With r2SCAN, we obtain for titanium disilicide (space group Fddd) (C54 structure, axes b < a < c, in biaxial tension in (001), equal strains in the plane, free along its normal) a lowest normal-mode frequency of a small supercell at biaxial strain ε = 14% (centre-of-mass translations omitted, negative for an unstable mode) of 1.46 THz. With r2SCAN+rVV10, we obtain for Nb_4 cluster on 1L-WSe₂ (most stable isomer not lying flat on the surface) a shortest Nb-Nb distance in the cluster of 2.43 angstrom, a minimum distance to surface Se atoms of 2.49 angstrom, a q_B(cluster) of 1.58 e, a net Hirshfeld spin moment of the cluster of 0.3 μ_B and an E_adh (vs. isolated cluster at its as-adsorbed geometry, positive if bound) of 3.40 eV. Calculations on the isolated neutral La–La diatomic system (most stable electronic state found, E = 0 for the dissociated atoms) with scalar-relativistic ωB97M-V (remark: not checked against measurements) yield a potential energy of interaction with the atoms 0.8 Å apart of 781.3 eV, a potential energy of interaction with the atoms 0.9 Å apart of 496.6 eV, a potential energy of interaction with the atoms 1 Å apart of 329.2 eV, a potential energy of interaction with the atoms 1.1 Å apart of 226.2 eV, a potential energy of interaction with the atoms 1.2 Å apart of 158.5 eV and a potential energy of interaction with the atoms 1.3 Å apart of 111.8 eV. With r2SCAN on r2SCAN+rVV10 geometries, we obtain for a freestanding (111)-oriented nonpolar Pbcn ZrO₂ thin film with a thickness of 5 cation layers (2 O replaced with 2 NH per face per 48 Å² surface unit cell, indices based on a 5.0 × 5.6 × 5.2 Å unit cell) (remark: not checked against measurements; the Pbcn crystal isn't quite a minimum; it may have no barrier to the lower form; only metastable) a surface energy σ (mean of both faces, relative to the crystal and free NH3 and H2O at 0 K) of 2.17 J/m², an E_rel w.r.t. bulk monoclinic P21/c, NH₃(g) and H₂O(g) at 0 K of 779.1 meV per cation and a total-energy change per substitution of NH for O on the bare film, with uptake of NH₃ and release of H₂O (negative when energetically favoured) of 1.276 eV.